DFT results

| Formula | Space group | Case | Functional | Result |
|---|---|---|---|---|
| cubic CaIn2O4 (calcium indate) | Fd-3m, cubic | -3.6% isotropic strain within the (001) plane | GGA-PBEsol | energy relative to the unstrained structure 13.55 meV/atom; average of the two in-plane principal stresses (tension taken as positive) -4.367 GPa |
| rhombohedral AsGa3InP3 | R3m, rhombohedral | -1.5% isotropic strain within the (0001) plane | rVV10 | energy relative to the unstrained structure 5.011 meV/atom; average of the two in-plane principal stresses (tension taken as positive) -2.299 GPa |
| hexagonal-diamond germanium | - | -1% [1-100] uniaxial strain | MACE-MPA-0 (machine-learned potential) | energy relative to the unstrained structure 0.894 meV/atom; σ (uniaxial, tension positive) -1.212 GPa |
| C54 Al2Ru | - | +1.5% [010] uniaxial strain | rev-vdW-DF2 | energy relative to the unstrained structure 2.610 meV/atom; σ (uniaxial, tension positive) 3.905 GPa |
| ScZrW4 | F-43m | -2.25% biaxial strain in the (111) plane, other dimensions held | PET-OMAD-S (machine-learned potential) | energy relative to the unstrained structure 26.82 meV/atom; average of the two in-plane principal stresses (tension taken as positive) -11.10 GPa |
| monoclinic Ga2In2Se3Te | Cm, monoclinic | +1% isotropic strain within the (100) plane | SevenNet-0+D3(BJ) (machine-learned potential) | energy relative to the unstrained structure 1.385 meV/atom; average of the two in-plane principal stresses (tension taken as positive) 0.765 GPa |
| thortveitite-type indium disilicate | - | +2% strain along [001], no Poisson relaxation | optB86b-vdW | energy relative to the unstrained structure 3.009 meV/atom; σ (uniaxial, tension positive) 4.370 GPa |
| rhombohedral Al2As3In2P | R3m, rhombohedral | shear strain of +2.25% between the [1-100] and [11-20] directions | GFN1-xTB (tight binding) | energy relative to the unstrained structure 0.549 meV/atom; σ_shear 0.373 GPa |
| tetragonal potassium azide | I4/mcm, tetragonal | -2% [100] uniaxial strain | r²SCAN+D3(BJ) | energy relative to the unstrained structure 1.090 meV/atom; σ (uniaxial, tension positive) -0.930 GPa |
| rhombohedral Al3Bi2GaP2 | R3m, rhombohedral | +0.75% isotropic strain within the (0001) plane | r²SCAN | energy relative to the unstrained structure 1.162 meV/atom; average of the two in-plane principal stresses (tension taken as positive) 0.949 GPa |
| TlSe-type In0.5Ga0.5Te | I4/mcm, tetragonal | -2% isotropic strain within the (110) plane | r²SCAN | energy relative to the unstrained structure 4.704 meV/atom; average of the two in-plane principal stresses (tension taken as positive) -1.256 GPa |
| LaInF6 | Fm-3m | +2% biaxial strain in the (001) plane | r²SCAN | energy relative to the unstrained structure 10.24 meV/atom; average of the two in-plane principal stresses (tension taken as positive) 3.634 GPa |
| hexagonal CSi3 | P-6m2, hexagonal | +2.25% isotropic strain within the (0001) plane | MEAM (force field) | energy relative to the unstrained structure 19.71 meV/atom; average of the two in-plane principal stresses (tension taken as positive) 8.911 GPa |
| monoclinic Br4Cs2Pb | C2/m, monoclinic | -2% isotropic strain within the (010) plane | GGA-PBEsol | energy relative to the unstrained structure 2.705 meV/atom; average of the two in-plane principal stresses (tension taken as positive) -0.570 GPa |
| B2NP | R3m | +4.5% biaxial strain in the (10-10) plane, other dimensions held | SevenNet-l3i5 (machine-learned potential) | energy relative to the unstrained structure 63.73 meV/atom; average of the two in-plane principal stresses (tension taken as positive) 24.20 GPa |
| cubic HgTe (mercuric telluride) | F-43m, cubic | +2% strain along [111], no Poisson relaxation | r²SCAN+rVV10 | energy relative to the unstrained structure 2.950 meV/atom; σ (uniaxial, tension positive) 1.355 GPa |